the reaction HCHO* → CH2* + O* on Mo(110) precovered with 1.7 PhEt per nm², 1.75 nm² cell, PhEt: ethylbenzene; rev-vdW-DF2 (remark: this method missed its lab check on clean surfaces' barriers; the search may have missed a lower arrangement of the layer; any barrier to entering the layer is left out); energy of the activated complex relative to the reactant in the gas phase: -1.93 eV
MoOI3 adsorbed on Si-terminated Mo5Si3(110); RPBE//rev-vdW-DF2 (remark: the same calculation in rev-vdW-DF2 missed its lab check on binding energies); adsorption Gibbs free energy ΔG_ads(T, p) at T = 200 °C and p = 10 Pa, harmonic approximation: -0.47 eV; adsorption Gibbs free energy ΔG_ads(T, p) at T = 300 °C and p = 10 Pa, harmonic approximation: -0.14 eV; adsorption Gibbs free energy ΔG_ads(T, p) at T = 400 °C and p = 10 Pa, harmonic approximation: 0.18 eV